Computed values

Within DFT (r2SCAN), an O atom (bonded to 2 In, 1 Ga and 1 Zn; 3.59 Å from the defect) at an O vacancy (charge 0; the missing O was bonded to 3 In and 1 Zn; nearest metals In at 1.5 Å, In at 2.0 Å, In at 2.4 Å, Zn at 2.5 Å and Zn at 3.1 Å) in a-InGaZnO<sub>4</sub> (remark: not checked against measurements; a learned potential made the glass; with the core hole its sign may differ) is found to have an initial-state O 1s binding-energy shift (relative to its element's mean in the defect-free film) of 0.03 eV and an initial-state O 1s binding-energy shift (relative to the same atom without the defect) of -0.20 eV.